Simulation summary

compound & case & functional & remark & result \\
\hline
CH$_{3}$NCH* dissociation to CH$_{3}$NC* + H* on the RhAl(110) surface exposing both Al and Rh & - & harmonic transition-state theory on optB88-vdW//rev-vdW-DF2 & the same calculation in rev-vdW-DF2 missed its lab check on barriers; a much lower path may exist & log10 of the forward rate constant in s⁻¹ (200 °C) 3.4; log10 of the forward rate constant in s⁻¹ (300 °C) 5.3; log10 of the forward rate constant in s⁻¹ (400 °C) 6.7; log10 of the backward rate constant in s⁻¹ (300 °C, per site at unit coverages) 2.3 \\
decomposition of surface-bound SiH$_{3}$SiH$_{2}$ to SiH$_{3}$* and SiH$_{2}$* on Ru/Si-terminated CsCl-type RuSi (110) & - & harmonic transition-state theory on r2SCAN+rVV10//rev-vdW-DF2 & the same calculation in rev-vdW-DF2 missed its lab check on barriers; a bond is so stretched that an adsorbate may be little more than its pieces & log10 of the forward rate constant in s⁻¹ (200 °C) 3.2; log10 of the forward rate constant in s⁻¹ (300 °C) 5.0; log10 of the forward rate constant in s⁻¹ (400 °C) 6.3 \\
SiCl$_{2}$OCH(CH$_{3}$)$_{2}$* dissociation into SiClOCH(CH$_{3}$)$_{2}$* and Cl* on the Si-terminated C49-TiSi$_{2}$(021) surface (a < c < b) & - & harmonic transition-state theory on r2SCAN+rVV10//rev-vdW-DF2 & the same calculation in rev-vdW-DF2 missed its lab check on barriers; the barrier may be too low, as DFT didn't follow the whole path & log10 of the forward rate constant in s⁻¹ (200 °C) 8.1; log10 of the forward rate constant in s⁻¹ (300 °C) 8.9; log10 of the forward rate constant in s⁻¹ (400 °C) 9.5; log10 of the backward rate constant in s⁻¹ (300 °C, per site at unit coverages) 4.1 \\
the reaction Al(Me-amd)(CH3)2* → Al(CH3)2* + Me-amd* on Cu(111) & Me-amd: N,N'-dimethylacetamidinate & harmonic transition-state theory on optB88-vdW//rev-vdW-DF2 & the same calculation in rev-vdW-DF2 missed its lab check on barriers & log10 of the forward rate constant in s⁻¹ (200 °C) 8.7; log10 of the forward rate constant in s⁻¹ (300 °C) 9.7; log10 of the forward rate constant in s⁻¹ (400 °C) 10.4; log10 of the backward rate constant in s⁻¹ (300 °C, per site at unit coverages) 12.2; log10 of the reaction probability per collision from the gas (300 °C) -1.9 \\